Simulation summary

Formula; Symmetry; System; Method; Remark; Result
Mo3Al; Pm-3n, No. 223; diffusion of interstitial P, PH3 and H2 partial pressures of 1 bar each, dilute-solution approximation, compound formation neglected; RPBE + harmonic transition-state theory on rescaled r2SCAN geometries and vibrations; not checked against measurements; "log10 permeability in atoms/(m·s) at 100 °C -35.4; log10 permeability in atoms/(m·s) at 400 °C -9.4; log10 permeability in atoms/(m·s) at 800 °C 2.8"
Os; P63/mmc; N migration by the interstitial mechanism, in the fastest direction, along [001], under 1 bar of N2, as if the solution stayed dilute and no compound formed; r2SCAN+rVV10 + harmonic transition-state theory on rescaled r2SCAN geometries and vibrations; "the same calculation in r2SCAN missed its lab check on diffusivities; reaching this path from the most stable site may cost more"; "log10 permeability in atoms/(m·s) at 100 °C -41.7; log10 permeability in atoms/(m·s) at 400 °C -15.2; log10 permeability in atoms/(m·s) at 800 °C -2.8"
Ti2AlN; P63/mmc, No. 194; diffusion of interstitial F, along the fastest axis, which lies in the (001) plane, F2 pressure of 1 bar, dilute-solution approximation, ignoring compound phases; r2SCAN + harmonic transition-state theory; "not checked against measurements; one saddle of the network is mostly a move of host atoms, with an assumed prefactor; beyond the dilute limit, so only a formal value"; "log10 permeability in atoms/(m·s) at 100 °C 37.8; log10 permeability in atoms/(m·s) at 400 °C 29.1; log10 permeability in atoms/(m·s) at 800 °C 25.1"
Pd (palladium); Fm-3m, No. 225; diffusion of interstitial I, HI and H2 partial pressures of 1 bar each, dilute-solution approximation, compound formation neglected; RPBE + harmonic transition-state theory on rescaled r2SCAN geometries and vibrations; "not checked against measurements; run without spin, though r2SCAN would give the crystal moments; the small cell strains the interstitial, raising its energy; the small cell strains the saddle, raising its energy; one saddle of the network is mostly a move of host atoms, with an assumed prefactor"; "log10 permeability in atoms/(m·s) at 100 °C -45.9; log10 permeability in atoms/(m·s) at 400 °C -17.4; log10 permeability in atoms/(m·s) at 800 °C -4.1"
TiAl; P4/mmm; Br migration by the interstitial mechanism, in the fastest direction, along [001], under 1 bar each of HBr and H2, as if the solution stayed dilute and no compound formed; r2SCAN + harmonic transition-state theory; "not checked against measurements; run without spin, though r2SCAN would give the crystal moments"; "log10 permeability in atoms/(m·s) at 100 °C -66.7; log10 permeability in atoms/(m·s) at 400 °C -29.2; log10 permeability in atoms/(m·s) at 800 °C -11.8"
NbAl3; I4/mmm; S migration by the interstitial mechanism, in the fastest direction, nearly isotropic, under 1 bar of S2, as if the solution stayed dilute and no compound formed; PBEsol + harmonic transition-state theory on rescaled r2SCAN geometries and vibrations; "not checked against measurements; reaching this path from the most stable site may cost more"; "log10 permeability in atoms/(m·s) at 100 °C -33.8; log10 permeability in atoms/(m·s) at 400 °C -10.9; log10 permeability in atoms/(m·s) at 800 °C 0.0"
HfB2 (hafnium diboride); P6/mmm, No. 191; diffusion of interstitial H, in the (001) plane, along the overall fastest direction, excluding tunneling, 1 bar H2 atmosphere, hypothetical dilute solution without compound formation; PBEsol + harmonic transition-state theory on rescaled r2SCAN geometries and vibrations; not checked against measurements; "log10 permeability in atoms/(m·s) at 100 °C -9.8; log10 permeability in atoms/(m·s) at 400 °C 2.9; log10 permeability in atoms/(m·s) at 800 °C 8.7"
Pd2Si (palladium silicide); P-62m, No. 189; diffusion of interstitial Cl, fastest direction, weakly anisotropic, Cl kicking out Pd, 1 bar HCl / 1 bar H2, dilute-solution limit without compound formation; RPBE + harmonic transition-state theory on rescaled r2SCAN geometries and vibrations; "not checked against measurements; the whole cell distorts at a saddle, so it may depend much on the cell's size; the small cell strains the saddle, raising its energy; the barrier within one plane is at rougher settings; one hop wasn't confirmed by a DFT saddle, so a barrier may be higher; a lower path may have been missed"; "log10 permeability in atoms/(m·s) at 100 °C -53.1; log10 permeability in atoms/(m·s) at 400 °C -21.8; log10 permeability in atoms/(m·s) at 800 °C -6.9"
Al; Fm-3m; I migration by the interstitial mechanism, at rest I takes a site of Al and pushes that atom out, under 1 bar each of HI and H2, as if the solution stayed dilute and no compound formed; PBEsol + harmonic transition-state theory on rescaled r2SCAN geometries and vibrations; "not checked against measurements; the small cell strains the interstitial, raising its energy; the small cell strains the saddle, raising its energy; one saddle of the network is mostly a move of host atoms, with an assumed prefactor; a lower path may have been missed; reaching this path from the most stable site may cost more"; "log10 permeability in atoms/(m·s) at 100 °C -67.1; log10 permeability in atoms/(m·s) at 400 °C -29.7; log10 permeability in atoms/(m·s) at 800 °C -12.3"
NbB2; P6/mmm; H migration by the interstitial mechanism, no tunneling, in the fastest direction, within the (001) plane, under 1 bar of H2, as if the solution stayed dilute and no compound formed; RPBE + harmonic transition-state theory on rescaled r2SCAN geometries and vibrations; "not checked against measurements; the real crystal is probably full of vacancies, unlike this ideal one"; "log10 permeability in atoms/(m·s) at 100 °C -19.0; log10 permeability in atoms/(m·s) at 400 °C -2.1; log10 permeability in atoms/(m·s) at 800 °C 5.7"
Ag (silver); Fm-3m, No. 225; diffusion of interstitial Cl, P_Cl2 = 1 bar, hypothetical dilute solution with compound formation suppressed; r2SCAN + harmonic transition-state theory; not checked against measurements; "log10 permeability in atoms/(m·s) at 100 °C -13.9; log10 permeability in atoms/(m·s) at 400 °C 0.3; log10 permeability in atoms/(m·s) at 800 °C 6.9"
Mo; Im-3m; I migration by the interstitial mechanism, under 1 bar of I2, as if the solution stayed dilute and no compound formed; r2SCAN + harmonic transition-state theory; "not checked against measurements; the small cell strains the interstitial, raising its energy; the small cell strains the saddle, raising its energy"; "log10 permeability in atoms/(m·s) at 100 °C -140.0; log10 permeability in atoms/(m·s) at 400 °C -70.2; log10 permeability in atoms/(m·s) at 800 °C -37.8"
CoAl; Pm-3m; Br migration by the interstitial mechanism, under 1 bar each of HBr and H2, as if the solution stayed dilute and no compound formed; PBEsol + harmonic transition-state theory on rescaled r2SCAN geometries and vibrations; "not checked against measurements; run without spin, though r2SCAN would give the crystal moments; the small cell strains the interstitial, raising its energy; the small cell strains the saddle, raising its energy"; "log10 permeability in atoms/(m·s) at 100 °C -122.0; log10 permeability in atoms/(m·s) at 400 °C -60.1; log10 permeability in atoms/(m·s) at 800 °C -31.3"
Al3Sc (scandium trialuminide); Pm-3m, No. 221; diffusion of interstitial S, P_S2 = 1 bar, hypothetical dilute solution with compound formation suppressed; RPBE + harmonic transition-state theory on rescaled r2SCAN geometries and vibrations; not checked against measurements; log10 permeability in atoms/(m·s) at 400 °C 0.2
WN (tungsten mononitride); Pm-3m, No. 221; diffusion of interstitial Br, ground state Br on a N site with the N atom pushed out, 1 bar each of HBr and H2, dilute limit, no compound formation; RPBE + harmonic transition-state theory on rescaled r2SCAN geometries and vibrations; "not checked against measurements; the lowest interstitial has a host atom off its site, which may take a high barrier to reach; in the undisturbed crystal it would dissolve less, bind to vacancies much more strongly and perhaps move faster; the small cell strains the interstitial, raising its energy; one saddle of the network is mostly a move of host atoms, with an assumed prefactor; a lower path may have been missed"; "log10 permeability in atoms/(m·s) at 100 °C -128.4; log10 permeability in atoms/(m·s) at 400 °C -64.0; log10 permeability in atoms/(m·s) at 800 °C -34.0"
Ni2Al3; P-3m1, No. 164; diffusion of interstitial B, B on the Ni site with that Ni atom displaced, fastest direction, in the (001) plane, 1 bar each of B2H6 and H2, dilute limit, no compound formation; r2SCAN+rVV10 + harmonic transition-state theory on rescaled r2SCAN geometries and vibrations; "not checked against measurements; the lowest interstitial has a host atom off its site, which may take a high barrier to reach; in the undisturbed crystal it would dissolve less, bind to vacancies more strongly and perhaps move faster; reaching this path from the most stable site may cost more"; "log10 permeability in atoms/(m·s) at 100 °C -4.2; log10 permeability in atoms/(m·s) at 400 °C 10.2"
Re (rhenium); P63/mmc, No. 194; diffusion of interstitial N, along [001], where transport is fastest, 1 bar N2 atmosphere, treated as an ideal dilute solution without compound formation; PBEsol + harmonic transition-state theory on rescaled r2SCAN geometries and vibrations; the same calculation in r2SCAN missed its lab check on diffusivities; "log10 permeability in atoms/(m·s) at 100 °C -8.9; log10 permeability in atoms/(m·s) at 400 °C 3.4; log10 permeability in atoms/(m·s) at 800 °C 9.3"
MoP (molybdenum phosphide); P-6m2, No. 187; diffusion of interstitial N, along the fastest axis, which lies in the (001) plane, N2 pressure of 1 bar, dilute-solution approximation, ignoring compound phases; RPBE + harmonic transition-state theory on rescaled r2SCAN geometries and vibrations; not checked against measurements; "log10 permeability in atoms/(m·s) at 100 °C -48.3; log10 permeability in atoms/(m·s) at 400 °C -18.8; log10 permeability in atoms/(m·s) at 800 °C -5.0"
Co; P63/mmc; F migration by the interstitial mechanism, ferromagnetic, under 1 bar of F2, as if the solution stayed dilute and no compound formed; RPBE + harmonic transition-state theory; not checked against measurements; "log10 permeability in atoms/(m·s) at 100 °C -10.2; log10 permeability in atoms/(m·s) at 400 °C 2.5; log10 permeability in atoms/(m·s) at 800 °C 8.4"
Ta2N; P-31m; S migration by the interstitial mechanism, at rest S takes a site of N and pushes that atom out, in the fastest direction, within the (001) plane, under 1 bar each of H2S and H2, as if the solution stayed dilute and no compound formed; r2SCAN + harmonic transition-state theory; "not checked against measurements; the lowest interstitial has a host atom off its site, which may take a high barrier to reach; in the undisturbed crystal it would dissolve less, bind to vacancies more strongly and perhaps move faster; one saddle of the network is mostly a move of host atoms, with an assumed prefactor; reaching this path from the most stable site may cost more"; "log10 permeability in atoms/(m·s) at 100 °C -43.8; log10 permeability in atoms/(m·s) at 400 °C -15.7; log10 permeability in atoms/(m·s) at 800 °C -2.5"
Ti2N; P42/mnm; P migration by the interstitial mechanism, at rest P takes a site of N and pushes that atom out, in the fastest direction, along [001], under 1 bar of P2, as if the solution stayed dilute and no compound formed; r2SCAN + harmonic transition-state theory; "not checked against measurements; the lowest interstitial has a host atom off its site, which may take a high barrier to reach; in the undisturbed crystal it would dissolve less, bind to vacancies more strongly and perhaps move faster; one saddle of the network is mostly a move of host atoms, with an assumed prefactor; a lower path may have been missed; reaching this path from the most stable site may cost more"; "log10 permeability in atoms/(m·s) at 400 °C 13.6; log10 permeability in atoms/(m·s) at 800 °C 14.7"
Ti5Si3 (pentatitanium trisilicide); P63/mcm, No. 193; diffusion of interstitial F, along [001], where transport is fastest, 1 bar F2 atmosphere, treated as an ideal dilute solution without compound formation; r2SCAN + harmonic transition-state theory; "not checked against measurements; beyond the dilute limit, so only a formal value"; "log10 permeability in atoms/(m·s) at 100 °C 49.2; log10 permeability in atoms/(m·s) at 400 °C 35.0; log10 permeability in atoms/(m·s) at 800 °C 28.5"
VSi2 (vanadium disilicide); P6222, No. 180; diffusion of interstitial C, along the fastest axis, parallel to the (001) plane, CH4 and H2 partial pressures of 1 bar each, dilute-solution approximation, compound formation neglected; PBEsol + harmonic transition-state theory on rescaled r2SCAN geometries and vibrations; "not checked against measurements; reaching this path from the most stable site may cost more"; "log10 permeability in atoms/(m·s) at 100 °C -36.5; log10 permeability in atoms/(m·s) at 400 °C -8.0; log10 permeability in atoms/(m·s) at 800 °C 5.5"
TiC; Fm-3m; Ar migration by the interstitial mechanism, at rest Ar takes a site of C and pushes that atom out, under 1 bar of Ar, as if the solution stayed dilute and no compound formed; r2SCAN + harmonic transition-state theory; "not checked against measurements; the lowest interstitial has a host atom off its site, which may take a high barrier to reach; the small cell strains the saddle, raising its energy; a lower path may have been missed"; "log10 permeability in atoms/(m·s) at 100 °C -185.3; log10 permeability in atoms/(m·s) at 400 °C -95.3; log10 permeability in atoms/(m·s) at 800 °C -53.5"